Calculated properties

Mg4Rh3Ag (space group R-3m) | r2SCAN | ρλ along the worst axis: 13.7 ×10⁻¹⁶ Ω m²
BaMgPt (space group Pnma) | r2SCAN | ρλ along the worst axis: 33.3 ×10⁻¹⁶ Ω m²
Nb$_2$Ga (space group P4$_2$/mnm) | r2SCAN | ρλ along the worst axis: 25.1 ×10⁻¹⁶ Ω m²
La2MnPd3Sb4 (space group P-4m2) | r2SCAN | ρλ along the worst axis: 307 ×10⁻¹⁶ Ω m²
TiCuGa (space group Cmcm) | r2SCAN | ρλ along the worst axis: 44.4 ×10⁻¹⁶ Ω m²
Sr2YZn6 (space group P6/mmm) | r2SCAN | ρλ along the worst axis: 13.9 ×10⁻¹⁶ Ω m²
BaZr2F11 (space group Ibam) | r2SCAN | ρλ along the worst axis: 378 ×10⁻¹⁶ Ω m² | current spin polarisation P: -100 %
Sr2Au4ZnGe3 (space group P-4m2) | r2SCAN | ρλ along the worst axis: 22.6 ×10⁻¹⁶ Ω m²
LiNbPt$_6$ (space group P4/mmm) | r2SCAN | ρλ along the worst axis: 14.3 ×10⁻¹⁶ Ω m²
SrCa$_2$Ga$_2$ (space group C2/m) | r2SCAN | ρλ along the worst axis: 39.8 ×10⁻¹⁶ Ω m² | current spin polarisation P: 19 %
Ba3Sr2Ir (space group C2/c) | r2SCAN+rVV10 | ρλ along the worst axis: 56.6 ×10⁻¹⁶ Ω m² | current spin polarisation P: -10 %
PdAu6Zn8 (space group R-3) | r2SCAN | ρλ along the worst axis: 14.7 ×10⁻¹⁶ Ω m²
SrAu9Al2 (space group I41/amd) | r2SCAN | ρλ along the worst axis: 18.8 ×10⁻¹⁶ Ω m²
MgPt$_4$Ga$_2$Al (space group R$\bar{3}$m) | r2SCAN | ρλ along the worst axis: 19.5 ×10⁻¹⁶ Ω m²
Ca$_2$Rh$_5$InGa$_2$ (space group P4/mbm) | r2SCAN | ρλ along the worst axis: 28.5 ×10⁻¹⁶ Ω m²
Ca3Ni2Ge3 (space group Cmcm) | r2SCAN | ρλ along the worst axis: 27.6 ×10⁻¹⁶ Ω m²